DFT results

When Ag2In2SeTe3 (C2) (+2.4% biaxial strain in the (001) plane) is calculated with GGA-PBEsol, the energy relative to the unstrained cell is 5.605 meV/atom and the mean in-plane stress, positive in tension is 1.236 GPa.
We ran GGA-PBE on gallium aluminum nitride (Ga2AlN3) (R3) (+2.4% biaxial strain in the (0001) plane) and found that its energy relative to the unstrained cell is 16.15 meV/atom and its mean in-plane stress, positive in tension is 9.088 GPa.
We ran PET-OMat-S (machine-learned potential) on tantalum molybdenum nitride (TaMoN2) (P-6) (+3% uniaxial strain along [11-20]) and found that its energy relative to the unstrained cell is 9.302 meV/atom and its uniaxial stress, positive in tension is 8.820 GPa.
When Cd3Pb3S2Se4 (P4mm) (+1.6% biaxial strain in the (110) plane) is calculated with GGA-PBE, the energy relative to the unstrained cell is 4.158 meV/atom and the mean in-plane stress, positive in tension is 1.604 GPa.